DFT results

NiZnP [F-43m] by DFT-r2SCAN → reflectance dip wavelength 690 nm, reflectance at the dip 13 %
CsTcH2Br8 [P-1] by r2SCAN+rVV10 → 5p orbital population per Cs atom (occupied states) 6.0, occupied Cs 5p band centre relative to the VBM -6.94 eV, 4d orbital population per Tc atom (occupied states) 5.3, occupied Tc 4d band centre relative to the VBM -2.86 eV, 1s orbital population per H atom (occupied states) 0.6, occupied H 1s band centre relative to the VBM -5.35 eV
La6CoPtAu2 [P21/c, no. 14] by DFT-r2SCAN → mean atomic volume 30.4 Å³ per atom
Sc2PdPtGa4 [Amm2, no. 38] by DFT-r2SCAN → mean atomic volume 16.8 Å³ per atom